DFT results

CaY2Ni4In2 (C2/m)
functional: r2SCAN meta-GGA
distance between nearest nickel atoms: 2.39 Å
shortest Ni–In distance: 2.54 Å
shortest Ca–Ni distance: 2.81 Å
shortest Y–Ni distance: 2.85 Å